DFT results

β-Si₃N₄(0001) surface terminated with 6.0 NH₂ and 6.0 NH per nm², band of the rock of CH3 bonded to Si (the lower in wavenumber of 2 such; one mode per cell) at the reacting site after the step N-H* + SiMe2(NMe2)2 → N-SiMe2(NMe2)* + HNMe2, 1.5 nm² cell by DFT (PBEsol) (remark: such values missed their lab check in r2SCAN+rVV10; the product may have lower forms) → ω_harm 718 1/cm
α-quartz SiO2(10-10) with 7.6 vicinal silanols per nm², band of the bend of OH bonded to Si (one mode per cell) at the reacting site before the step O-H* + SiMe3(NMe2) → O-SiMe3* + HNMe2, 1.3 nm² cell by rev-vdW-DF2 (remark: such values missed their lab check in r2SCAN+rVV10) → ω_harm 987 1/cm